At the DFT (PBE) level, 4H-CSi [#186] shows an a-axis lattice constant of 3.094 angstrom, a c-axis lattice parameter of 10.13 angstrom, a mass density of 3.171 g cm⁻³, a mean nearest-neighbor separation of 1.894 angstrom, a shortest center-to-vertex distance in the C coordination polyhedron of 1.893 angstrom and a distance from C to its farthest first-shell neighbor of 1.905 angstrom. When CSi (P63mc) is measured, a = 3.08 Å (4H, may contain about 1 at% Al, X-ray diffraction) and the density is 3.18 g/cm³ (4-layer polytype, ceramic, sintered, mixed 4H/6H, powder with 0.38 wt% O).

According to DFT (PBEsol), B3CoHf3Ru2 [#38] ((100) in-plane biaxial strain of -1%) has an a-axis lattice constant of 3.219 angstrom, a b of 10.96 angstrom, a c-axis lattice parameter of 6.204 angstrom, a mass density of 12.58 g cm⁻³, a mean nearest-neighbor separation of 2.335 angstrom and a shortest center-to-vertex distance in the Hf coordination polyhedron of 2.472 angstrom.

According to DFT (PBE), tetragonal FeSi2 has an a-axis lattice constant of 2.712 angstrom, a c-axis lattice parameter of 5.154 angstrom, a mass density of 4.907 g cm⁻³, a mean nearest-neighbor separation of 2.353 angstrom, a shortest center-to-vertex distance in the Fe coordination polyhedron of 2.378 angstrom and a distance from Fe to its farthest first-shell neighbor of 2.378 angstrom. Experiment gives FeSi2 (P4/mmm) a = 2.68, c = 5.18 Å (tetragonal) and a density of 4.74 g/cm³ (tetragonal, 298 K).

At the r2SCAN meta-GGA level, O4SiSn [#51] shows an a-axis lattice constant of 5.534 angstrom, a b of 5.711 angstrom, a c-axis lattice parameter of 8.389 angstrom, a mass density of 2.640 g cm⁻³ and a mean nearest-neighbor separation of 1.705 angstrom.

According to DFT (PBE), NaLiSiH6 [F-43m] (+0.5% uniaxial strain along [111]) has an a-axis lattice constant of 7.064 angstrom, a mass density of 1.207 g cm⁻³, a mean nearest-neighbor separation of 1.740 angstrom, a shortest center-to-vertex distance in the Li coordination polyhedron of 1.924 angstrom, a distance from Li to its farthest first-shell neighbor of 1.929 angstrom and a mean ε_trans of -0.102 %.

At the DFT (PBE) level, Pb2SSe [#166] shows an a-axis lattice constant of 4.316 angstrom, a c-axis lattice parameter of 21.15 angstrom, a mass density of 7.674 g cm⁻³ and a mean nearest-neighbor separation of 3.033 angstrom.

At the DFT (PBEsol) level, Ti3Mn3InSb [Amm2] (remark: doubtful) shows an a-axis lattice constant of 4.448 angstrom, a b of 6.162 angstrom, a c-axis lattice parameter of 8.991 angstrom, a mass density of 7.345 g cm⁻³, a mean nearest-neighbor separation of 2.529 angstrom and a shortest center-to-vertex distance in the Ti coordination polyhedron of 2.422 angstrom.

At the r2SCAN meta-GGA level, Al3AsSb2 [I-4m2] shows an a-axis lattice constant of 4.257 angstrom, a c-axis lattice parameter of 18.02 angstrom, a mass density of 4.062 g cm⁻³ and a mean nearest-neighbor separation of 2.584 angstrom.

At the DFT (PBE) level, Al2Sn [#71] (under 3 GPa pressure) shows an a-axis lattice constant of 3.042 angstrom, a b of 3.897 angstrom, a c-axis lattice parameter of 10.03 angstrom, a mass density of 4.825 g cm⁻³, a mean nearest-neighbor separation of 2.882 angstrom and a shortest center-to-vertex distance in the Sn coordination polyhedron of 3.042 angstrom.

According to DFT (PBEsol), CHf5N4 [#166] has an a-axis lattice constant of 3.201 angstrom, a c-axis lattice parameter of 39.08 angstrom, a mass density of 13.80 g cm⁻³, a mean nearest-neighbor separation of 2.251 angstrom, a shortest center-to-vertex distance in the C coordination polyhedron of 2.257 angstrom and a distance from C to its farthest first-shell neighbor of 2.257 angstrom.

At the DFT (PBE) level, Ge3C [P63mc] (+0.75% biaxial strain in the (0001) plane) shows an a-axis lattice constant of 3.684 angstrom, a c-axis lattice parameter of 12.28 angstrom, a mass density of 5.288 g cm⁻³, a mean nearest-neighbor separation of 2.151 angstrom, a shortest center-to-vertex distance in the C coordination polyhedron of 2.012 angstrom and a distance from C to its farthest first-shell neighbor of 2.205 angstrom.

At the PBE+D3(BJ) level, Al4SSeTe2 [#156] ((0001) in-plane biaxial strain of +1.6%) shows an a-axis lattice constant of 3.921 angstrom, a c-axis lattice parameter of 16.27 angstrom, a mass density of 3.634 g cm⁻³, a mean nearest-neighbor separation of 2.530 angstrom, a shortest center-to-vertex distance in the Se coordination polyhedron of 2.509 angstrom and a distance from Se to its farthest first-shell neighbor of 2.509 angstrom.